DFT results

Calculations on Ni2InSnBi2 (P42/mcm, No. 132) with DFT-LDA (remark: doubtful: it includes the strain energy of another functional's geometry) yield a ΔE_mix vs. P42/mcm Ni2InSn3 and P42/mcm Ni2InBi3 of 23.61 meV/atom.